We ran r2SCAN on Cu₂Y₂O₂TeSe in P4mm, no. 99 and found that its formation energy is -2.10 eV/atom.
We ran r2SCAN+rVV10 on CsKOsBr6 in C2 and found that its formation energy is -0.97 eV/atom.
When Cu3Si in Pmm2 is calculated with r2SCAN, the formation energy is 0.00 eV/atom. In the lab, Cu3Si (phase not stated) shows a formation enthalpy of -13.6 kJ/mol, or -0.0352 eV/atom.
When AlCo₂Zr₂ in Immm, no. 71 is calculated with r2SCAN, the formation energy is -0.38 eV/atom.